DFT results

DD-RSH-CAM gives an aluminum interstitial defect in tetragonal ZrO₂ a d_min(Al–O), q = +3 of 1.83 Å and a d_min(Al–O), q = +1 of 1.79 Å.

DFT (r2SCAN) predicts that an aluminum interstitial defect in bixbyite In₂O₃ (Ia3̄, no. 206) has a d_min(Al–O), q = +3 of 1.74 Å.

DFT (r2SCAN) predicts that an aluminum interstitial defect in ordered Hf₀.₅Zr₀.₅O₂ (P1̄, no. 2) (ordered phase of the alloy) has a d_min(Al–O), q = +3 of 1.79 Å and a d_min(Al–O), q = +1 of 1.77 Å.

DD-RSH-CAM gives an aluminum interstitial defect in beta-Ga₂O₃ (C2/m, no. 12) (remark: this charge state isn't settled) a d_min(Al–O), q = +3 of 1.78 Å and a d_min(Al–O), q = +1 of 1.76 Å.